ordered Sc2Hf0.5Zr0.5In (No. 139) | LAK (remark: doubtful: it includes the strain energy of another functional's geometry) | energy of mixing from Sc2ZrIn and Sc2HfIn in the P4/mmm structure 1.122 meV/atom